[PBEsol + non-self-consistent spin-orbit coupling on rescaled r2SCAN geometries] Mo (Im-3m), free-standing 0.73 nm thick (111) film, 8 atomic layers, 300 K, current along [10-1] (remark: not checked against measurements): ballistic conductance per unit width = 6.96 G₀/nm, ballistic electrical conductance divided by cross-section area = 0.746 ×10¹⁵ S/m², conductance per unit cross section relative to bulk in the ballistic limit = 0.610, relative conductivity σ/σ_bulk (constant-τ approximation, same τ for both) = 0.232
[PBEsol + non-self-consistent spin-orbit coupling on rescaled r2SCAN geometries] Ta (Im-3m), free-standing 0.48 nm thick (111) film, 5 atomic layers, 300 K, current along [10-1] (remark: not checked against measurements; functionals differ widely on its moments): ballistic conductance per unit width = 4.09 G₀/nm, ballistic electrical conductance divided by cross-section area = 0.668 ×10¹⁵ S/m², conductance per unit cross section relative to bulk in the ballistic limit = 0.370, relative conductivity σ/σ_bulk (constant-τ approximation, same τ for both) = 0.210
[r2SCAN] hexagonal Ru (P6₃/mmc), isolated 1.17 nm thick (101̄0) slab, 10 atomic layers thick, both surfaces Ru-terminated and cut 0.78 Å above the subsurface layer, ordered O overlayer of 8.7 atoms nm⁻² on top, T = 300 K, current in the [0001] direction (remark: not checked against measurements; magnetic here, unlike the bulk, perhaps spuriously; functionals differ widely on its moments): ballistic conductance per unit width = 12.4 G₀/nm, ballistic electrical conductance divided by cross-section area = 0.819 ×10¹⁵ S/m², conductance per unit cross section relative to bulk in the ballistic limit = 0.487, relative conductivity σ/σ_bulk (constant-τ approximation, same τ for both) = 0.244, majority-spin fraction of the ballistic conductance = 51 %, ballistic conductance relative to the clean film along the same crystal direction = 0.763
[r2SCAN] tetragonal TaAs (I4₁md), isolated 0.45 nm thick (112) slab, Ta-terminated upper face, dissimilar lower face, 4 atomic layers, I ∥ [111̄] at 300 K (remark: not checked against measurements): ballistic Landauer conductance per unit width at μ − EF = -0.2 eV = 2.65 G₀/nm, ballistic Landauer conductance per unit width at μ − EF = -0.1 eV = 0.571 G₀/nm, ballistic Landauer conductance per unit width at μ − EF = +0.1 eV = 0.572 G₀/nm, ballistic Landauer conductance per unit width at μ − EF = +0.2 eV = 2.07 G₀/nm
[PBEsol on rescaled r2SCAN geometries] Rh (Fm-3m), free-standing 0.44 nm thick (111) film, 2 atomic layers, 300 K, current along [10-1] (remark: not checked against measurements; the relaxation wasn't fully converged): ballistic conductance per unit width = 12.0 G₀/nm, ballistic electrical conductance divided by cross-section area = 2.13 ×10¹⁵ S/m², conductance per unit cross section relative to bulk in the ballistic limit = 0.917, relative conductivity σ/σ_bulk (constant-τ approximation, same τ for both) = 0.671
[PBEsol on rescaled r2SCAN geometries] cubic AlIr (Pm3̄m), isolated 1.06 nm thick (110) slab, d = 5 ML, current parallel to [001], T = 300 K (remark: not checked against measurements): ballistic conductance per unit width = 10.9 G₀/nm, ballistic electrical conductance divided by cross-section area = 0.802 ×10¹⁵ S/m², conductance per unit cross section relative to bulk in the ballistic limit = 2.34, relative conductivity σ/σ_bulk (constant-τ approximation, same τ for both) = 2.08
[PBEsol on rescaled r2SCAN geometries] cubic ZrN (Fm3̄m), isolated 0.49 nm thick (110) slab, d = 3 ML, current parallel to [001], T = 300 K (remark: not checked against measurements): ballistic conductance per unit width = 3.83 G₀/nm, ballistic electrical conductance divided by cross-section area = 0.615 ×10¹⁵ S/m², conductance per unit cross section relative to bulk in the ballistic limit = 0.581, relative conductivity σ/σ_bulk (constant-τ approximation, same τ for both) = 0.264, majority-spin fraction of the ballistic conductance = 49 %
[r2SCAN] cubic NiSi₂ (Fm3̄m), isolated 2.87 nm thick (100) slab, 21 atomic layers, Si-terminated on both sides, T = 300 K, transport along [011] (remark: not checked against measurements): ballistic conductance per unit width = 22.3 G₀/nm, ballistic electrical conductance divided by cross-section area = 0.601 ×10¹⁵ S/m², conductance per unit cross section relative to bulk in the ballistic limit = 1.09, relative conductivity σ/σ_bulk (constant-τ approximation, same τ for both) = 1.05